First-principles data

Ti<sub>5</sub>SbP<sub>2</sub> (I4/mcm, no. 140) by r²SCAN -> average net Bader charge per Ti atom 1.10 e, average net Bader charge per Sb atom -1.86 e, average net Bader charge per P atom -1.81 e